First-principles data

rearranged form of amorphous SiO2 with F, one impact of a neutral 5 eV Cl atom, incident along the normal, on a line that passes 0.56 Å from F 1.4 Å below the top and 0.92 Å from Si 2.3 Å below the top, slab at 0 K / r2SCAN molecular dynamics (remark: one trajectory, not a mean; a learned potential made the glass) / greatest depth of the Cl (below the host's highest atom, negative above it) 1.00 Å / closest approach of the projectile to any F atom 1.82 Å / closest approach of the projectile to any O atom 2.57 Å / closest approach of the projectile to any Si atom 1.95 Å